Mn2GaC (C2/m); PET-OMat-S (machine-learned potential) (remark: without LO-TO splitting); highest zone-center phonon frequency 636 cm⁻¹
Ir2MnGa (P4/mmm), on the lattice of Ir2ZnGa; MACE-MPA-0 (machine-learned potential) (remark: without LO-TO splitting); highest zone-center phonon frequency 264 cm⁻¹
MnGaP2O8 (C2); PET-OMat-S (machine-learned potential) (remark: without LO-TO splitting); highest zone-center phonon frequency 1096 cm⁻¹
CaAg2SiS4 (I222); DFT-r2SCAN (remark: without LO-TO splitting); highest zone-center phonon frequency 509 cm⁻¹